Simulation summary

At the DFT (PBE) level, a Pb substitutional on Ga (site 3 of 3) in ordered In0.4Ga0.6P (Cm) (11.1% Pb substitution) shows a unit-cell parameter a of 13.45 Å, a cell parameter along the b axis of 4.074 Å, a c-axis length of 9.940 Å, an average of the 4 shortest interatomic distances from the doping site of 2.694 Å and a ΔV_atom/V_atom of 3.461 %.
According to DFT-LDA, a (1 1 0)-oriented surface of Sc2InGaN4 (P4/mmm) (9.0 Å thin film) (remark: doubtful: it includes the strain energy of another functional's geometry) has a surface energy σ of 1.15 J/m2.
According to DFT (PBE), K substituting for Cs in CsMnI3 (P63/mmc) (1 in 6) has a unit-cell parameter a of 8.337 Å, a c-axis length of 6.954 Å, an average of the 12 shortest interatomic distances from the doping site of 4.195 Å and a ΔV_atom/V_atom of -1.067 %.
According to DFT (PBE), a (1 1 1)-oriented surface of Co (Fm-3m) (15.9 Å thin film) (remark: doubtful) has an electronic DOS in a window of about ±0.2 eV centered on the Fermi energy of 2.465 states/eV per atom.
According to DFT (PBE), Ti substituting for Hf in BaHfAl4 (F-43m) (1 in 4) (remark: doubtful) has an electronic DOS in a window of about ±0.4 eV centered on the Fermi energy of 0.604 states/eV per atom, a total spin moment ms of the cell of 2.353 μB and a highest spin magnetic moment among all atomic sites of 1.040 μB.
According to DFT (r2SCAN), a Sn substitutional on Al in YAl2 (Fd-3m) (substituted fraction x = 1/16) has a unit-cell parameter a of 7.886 Å, an average of the 6 shortest interatomic distances from the doping site of 2.881 Å and a ΔV_atom/V_atom of 1.348 %.
According to DFT-LDA, a sheet of 3R-MoSe2 (R3m) (2 layers) (remark: doubtful) has an electron affinity of 4.25 eV.
According to AM05, a Bi substitutional on Ge in Si4C2SnGe (Pm) (substituted fraction x = 1/4) (remark: doubtful: the moment doesn't fit the electron count, so bands are partly filled on this k-mesh) has a total spin moment ms of the cell of 0.623 μB and a highest spin magnetic moment among all atomic sites of 0.083 μB.